Simulation summary

Hf2Nb2Ge3 (space group C2/m) by DFT (PBEsol) → density of states within about 0.2 eV of the Fermi level 0.391 states/eV per atom
LaFe2Ga (space group P63/mmc) by DFT-LDA → density of states within about 0.2 eV of the Fermi level 1.022 states/eV per atom, spin polarisation near the Fermi level -37.45 %, largest spin moment on one atom 1.636 μB
In4AgAl3 (space group P4/mmm) by HSEsol+SOC → density of states within about 0.2 eV of the Fermi level 0.356 states/eV per atom
Zr3C2 (space group P4/mbm) by HSE06 hybrid DFT → density of states within about 0.2 eV of the Fermi level 0.487 states/eV per atom, shear modulus (Hill average) 114.3 GPa, Young's modulus (Hill average) 282.6 GPa, elastic constant C11 359.6 GPa, elastic constant C12 78.09 GPa, elastic constant C13 96.65 GPa
MnP-type NiSi (space group Pnma), applied [001]–[010] shear of +6.75% by MS1 → density of states within about 0.2 eV of the Fermi level 0.294 states/eV per atom
Fe9Ge (space group C2/m), magnetic ordering: ferromagnetic by DFT (PBEsol) (remark: doubtful) → density of states within about 0.2 eV of the Fermi level 0.906 states/eV per atom
CaNiSi2 (space group P63/mmc), uniaxially strained by -1% along [0001] by mTASK → density of states within about 0.2 eV of the Fermi level 0.255 states/eV per atom
A15 V3Ge, applied [001]–[110] shear of +1.12% by OFR2 → density of states within about 0.2 eV of the Fermi level 1.468 states/eV per atom
Pd5Cu4 (space group I4/mmm), biaxially strained by +2% in the (100) plane, cell otherwise fixed by r2SCAN+SOC → density of states within about 0.2 eV of the Fermi level 0.719 states/eV per atom
MoCu3S4 (space group P-43m), at the lattice parameters of MoCu3Se4 by PBEsol+SOC → density of states within about 0.2 eV of the Fermi level 0.581 states/eV per atom, largest spin moment on one atom 0.642 μB, largest orbital moment on one atom, in size 0.046 μB
cubic TiF3 by r2SCAN meta-GGA → density of states within about 0.2 eV of the Fermi level 0.573 states/eV per atom, mean Fermi velocity 2.501 10⁵ m/s, spin polarisation near the Fermi level 100 %, shear modulus (Hill average) 39.19 GPa, Young's modulus (Hill average) 105.4 GPa, elastic constant C11 279.1 GPa
Ti4AgAl5 (space group P4/mmm), +2.4% strain along [001], no Poisson relaxation by DFT (PBEsol) → density of states within about 0.2 eV of the Fermi level 0.758 states/eV per atom, energy relative to the unstrained cell 4.060 meV/atom, uniaxial stress, positive in tension 3.582 GPa
HfTe3 (space group Cmcm) by N12 → density of states within about 0.2 eV of the Fermi level 0.302 states/eV per atom
V2FeCo (space group P4/mmm), on the lattice of Ti2FeCo by DFT-LDA → density of states within about 0.2 eV of the Fermi level 1.473 states/eV per atom, mean Fermi velocity 1.908 10⁵ m/s, spin polarisation near the Fermi level 49.31 %, largest spin moment on one atom 1.224 μB
Ta2GeSeTe (space group P3m1) by rev-vdW-DF2 → density of states within about 0.2 eV of the Fermi level 0.322 states/eV per atom, shear modulus (Hill average) 27.88 GPa, Young's modulus (Hill average) 70.67 GPa, elastic constant C11 126.9 GPa, elastic constant C12 35.75 GPa, elastic constant C13 24.03 GPa
Hg2ZnSb2 (space group P3m1), under biaxial strain of -1% in the (0001) plane by HSE06 hybrid DFT → density of states within about 0.2 eV of the Fermi level 0.332 states/eV per atom
Mg4Rh2CoAu (space group R-3m) by mBEEF → density of states within about 0.2 eV of the Fermi level 0.321 states/eV per atom, spin polarisation near the Fermi level -24.63 %, largest spin moment on one atom 1.543 μB
TiNbGaC (space group P-6m2) by HSEsol → density of states within about 0.2 eV of the Fermi level 0.236 states/eV per atom
PdNi3Au3In3 (space group P3m1) by HSE06 hybrid DFT → density of states within about 0.2 eV of the Fermi level 0.335 states/eV per atom
Sc5PSe4 (space group I4/m), P = 8 GPa by WC → density of states within about 0.2 eV of the Fermi level 0.481 states/eV per atom
U3Si (space group I4/mcm), biaxially strained by +3.6% in the (100) plane, cell otherwise fixed by r2SCAN meta-GGA → density of states within about 0.2 eV of the Fermi level 2.038 states/eV per atom, energy relative to the unstrained cell 50.73 meV/atom, mean in-plane stress, positive in tension 10.86 GPa
Ti3In2 (space group R-3m) by r2SCAN meta-GGA → density of states within about 0.2 eV of the Fermi level 0.687 states/eV per atom, spin polarisation near the Fermi level -30.11 %, largest spin moment on one atom 0.934 μB
MnCoSb3 (space group Cmmm), at the lattice parameters of MnCoBi3 by optPBE-vdW → density of states within about 0.2 eV of the Fermi level 0.688 states/eV per atom, spin polarisation near the Fermi level -22.96 %, largest spin moment on one atom 3.588 μB
AgCdSeF (space group P4/nmm), at the lattice parameters of AgPbSeF by r2SCAN meta-GGA → density of states within about 0.2 eV of the Fermi level 0.152 states/eV per atom
Fe3CoPt2Ni2 (space group Pmmm) by TM → density of states within about 0.2 eV of the Fermi level 0.603 states/eV per atom, spin polarisation near the Fermi level -41.76 %, largest spin moment on one atom 2.877 μB
YAgAl (space group C2/m) by HSE06 hybrid DFT → density of states within about 0.2 eV of the Fermi level 0.432 states/eV per atom
NbIr2Al (space group Fm-3m) by SCAN → density of states within about 0.2 eV of the Fermi level 1.299 states/eV per atom, mean Fermi velocity 2.541 10⁵ m/s
Cu3Ag3Sn2Bi2 (space group Pm) by r2SCAN+SOC (remark: doubtful) → density of states within about 0.2 eV of the Fermi level 0.378 states/eV per atom
YMnTiSn2 (space group I-4m2) by DFT-LDA → density of states within about 0.2 eV of the Fermi level 0.659 states/eV per atom, spin polarisation near the Fermi level -9.47 %, largest spin moment on one atom 2.301 μB
Cd2LaInSi (space group I4mm) by r2SCAN meta-GGA → density of states within about 0.2 eV of the Fermi level 0.515 states/eV per atom
CaPdCuGa2 (space group I-4m2) by HSE06 hybrid DFT → density of states within about 0.2 eV of the Fermi level 0.342 states/eV per atom
Ta2Ga (space group I4/mmm) by DFT (PBEsol) → density of states within about 0.2 eV of the Fermi level 0.783 states/eV per atom, mean Fermi velocity 3.231 10⁵ m/s, shear modulus (Hill average) 82.41 GPa, Young's modulus (Hill average) 215.8 GPa, elastic constant C11 256.9 GPa, elastic constant C12 178.0 GPa